DFT results

Compound  Space group  Method  Remark  Enthalpy of formation [eV atom⁻¹]  experiment
cubic GeTe  Fm-3m  r²SCAN+rVV10  doubtful: it includes the strain energy of another functional's geometry  0.0  GeTe (R3m): formation enthalpy = -7.8 kcal/mol (298 K)
trigonal NbSi4C3Ge2  P3m1  rVV10  -  0.1  -
GeSSe  Cc  GGA-PBEsol  -  -0.3  -
trigonal NbTaGe  P3m1  GGA-PBE  -  0.0  -
monoclinic Zr2Hf4C3N3  Cm  RPBE  doubtful: it includes the strain energy of another functional's geometry  -1.4  -
tetragonal CsGeFI2  P4/mmm  GGA-PBEsol  -  -1.4  -
tetragonal RuHfSr2O6  P4/mmm  GGA-PBEsol  -  -2.7  -
tetragonal Sn2Ni3Ag3  P4mm  AM05  doubtful: it includes the strain energy of another functional's geometry  -0.1  -
tetragonal ZnSnO2  P4mm  rev-vdW-DF2  -  -1.3  -
Ni6CSi2  P-62m  PET-OMat-S (machine-learned potential)  -  -0.3  -
monoclinic SnNbZr2Te8  P2/m  r2SCAN meta-GGA  doubtful: it includes the strain energy of another functional's geometry  -0.7  -
cubic TlTi3N  Pm-3m  SevenNet-l3i5 (machine-learned potential)  -  -0.8  -